First-principles data

formula  symmetry  system  method  refractive index at 589 nm, if that lies below the direct gap  birefringence at 589 nm, if that lies below the direct gap
Cl$_2$HSc  #194  gap: HSE06, wavelength: 589, thickness: 500  r2SCAN+rVV10 with independent particles and HSE06's gap, at 589 nm  2.18  0.196